[M06-2X] tetragonal Hg1 Mg2 Te4 Zn1 [I-42m]: calculated electronic band gap = 4.1 eV
[HSE06+D3(BJ)] trigonal Hf2 Se8 Sn1 Zr1 [P3m1]: calculated electronic band gap = 0.7 eV
[optB88-vdW] tetragonal Ba1 Ge3 Pd1 [I4mm], uniaxial [110] strain of -3%: calculated electronic band gap = 0.0 eV
[HSE] monoclinic Ge2 S1 Se3 Sn2 [Pm], under biaxial strain of +2% in the (001) plane: calculated electronic band gap = 1.4 eV